Calculated properties

When Rb3Cu2Br5Cl2 in I4/mmm, No. 139 is calculated with r2SCAN+rVV10, the dNN(Cu–Cl) is 2.37 Å, the dNN(Cu–Br) is 2.56 Å, the dNN(Rb–Cl) is 3.23 Å and the dNN(Rb–Br) is 3.45 Å.
We ran r²SCAN on Sr2CuZn3Ge4 in P-4m2, No. 115 and found that its V/N is 20 Å³/atom.
We ran r²SCAN on NbOF3 in Cmcm and found that its r²SCAN energy gap without spin-orbit interaction is 3.06 eV.
We ran r2SCAN+rVV10 on ErI2Br in C2/m, No. 12 and found that its in-plane effective electron mass m*e,∥ is 0.92 m₀, its conduction-band density-of-states effective mass is 2.2 m₀, its effective conduction band density of states (300 K) is 8e+19 per cm³, its spacing of the two lowest CBs is 0.04 eV, its hole effective mass is 1.1 m₀ and its in-plane hole effective mass is 1.3 m₀.
We ran r²SCAN on MgNbF6 in C2/m and found that its electron effective mass me* along the b direction is 8.9 m₀ and its effective mass mn* for electrons 8° away from the c axis is 11 m₀.
We ran r2SCAN+rVV10 on PbUS3 in Pnma, No. 62 and found that its enthalpy of formation is -1.3 eV/atom.
We ran r²SCAN on La2PdAl6Si4 in R-3m, No. 166 and found that its CIE L* is 75, its CIELAB red-green coordinate a* is 4, its CIELAB yellow-blue coordinate b* is 0.00 and its colour coordinate C* (CIELAB) is 4.
When Ni2InGeO6 in P1, No. 1 is calculated with r2SCAN+U, the K/μ is 2.33, the longitudinal speed of sound is 6.94 km s⁻¹, the transverse sound velocity is 3.62 km s⁻¹, the average sound velocity is 4.05 km s⁻¹, the Debye temperature is 556 K and the amorphous limit of the lattice thermal conductivity is 1.7 W/(m·K).
When Rb3Ce2PaS6 in C2/m, No. 12 is calculated with r2SCAN+rVV10, the local magnetic moment on Ce is 1.11 Bohr magnetons and the local magnetic moment on Pa is 1.13 Bohr magnetons.
When Gd4N2S3 in C2/m is calculated with r²SCAN, the magnetization M is 0.0 μB per atom.
We ran r2SCAN+U on Cs3Np2Br9 in R-3c, No. 167 and found that its dNN(Np–Br) is 2.82 Å and its dNN(Cs–Br) is 3.91 Å.
We ran r²SCAN on Mn2Pd3In in Cmmm, No. 65 and found that its largest spin magnetic moment in an atom-centered sphere is 4.15 Bohr magnetons.
We ran r2SCAN+rVV10 on BaZn2As2 in Fddd, No. 70 and found that its dNN(Zn–As) is 2.50 Å and its dNN(Ba–As) is 3.30 Å.
We ran r²SCAN on Hf3Ni4Ge4 in Immm, No. 71 and found that its CIE L* is 75, its CIELAB red-green coordinate a* is -1, its CIELAB yellow-blue coordinate b* is 2 and its colour coordinate C* (CIELAB) is 2.
We ran r2SCAN + spin-orbit coupling on RaCaMgP2 in Cmc21, No. 36 and found that its hole-band spin splitting is 8 meV, its linear spin-splitting coefficient for holes is 0.18 eV Å and its SOC-induced conduction-band spin splitting is 0.00 meV.
When Tl3MnIn3I8 in R-3m, No. 166 is calculated with r2SCAN+U+rVV10, the dNN(Mn–I) is 2.96 Å, the dNN(In–I) is 3.41 Å and the dNN(Tl–I) is 3.44 Å.
We ran r²SCAN on Ce2YN3 in Immm and found that its zz component of the Y electric-field-gradient tensor in its principal axis system is 1.65 ×10²¹ V/m² and its EFG asymmetry (Y) is 0.43.
We ran r²SCAN on CdReO4F in C2/m, No. 12 and found that its conduction-band density-of-states effective mass is 9.6 m₀, its effective conduction band density of states (300 K) is 7.5e+20 per cm³, its spacing of the two lowest CBs is 0.10 eV, its hole effective mass is 3.5 m₀, its density-of-states mass md* for holes is 6.9 m₀ and its effective density of states at the valence band edge at room temperature is 4.5e+20 per cm³.
When Sc5TiAl4 in P4/mmm is calculated with r²SCAN, the V/N is 20 Å³/atom.
When RbCaI3 in Cmcm is calculated with r2SCAN + spin-orbit coupling, the hole-band spin splitting is 0.00 meV, the linear spin-splitting coefficient for holes is 0.00 eV Å, the SOC-induced conduction-band spin splitting is 0.00 meV and the conduction-band spin-splitting coefficient α is 0.00 eV Å.
We ran r2SCAN+rVV10 on C13H11BrN2O3S in P21, No. 4 and found that its Br quadrupolar coupling magnitude is 551 MHz and its highest nuclear quadrupole resonance frequency of bromine is 276 MHz.
We ran r²SCAN on Zn2GeSiAs4 in I-42m, No. 121 and found that its average Zn Bader charge is 0.56 e, its average Ge Bader charge is 0.54 e, its average Si Bader charge is 1.18 e and its average As Bader charge is -0.71 e.
When YTa6Sn6 in P6/mmm, No. 191 is calculated with r²SCAN, the volume-normalized absorption cross section of a small nanosphere in water (400–700 nm) is 13 μm²/μm³ and the volume-normalized absorption cross section of a small nanosphere in water (700–1350 nm) is 4.5 μm²/μm³.
When ZrRu2Zn in P4/mmm, No. 123 is calculated with r²SCAN, the unscreened plasma energy of the conduction electrons is 5.31 eV, the minimum unscreened plasma energy over polarizations is 5.13 eV, the energy of the lowest-lying plasmon is 14.26 eV, the solar absorptance αs (opaque) is 42 %, the light transmittance τv of a 10 nm layer is 35 % and the spectral width of the hyperbolic regime is 0.00 eV.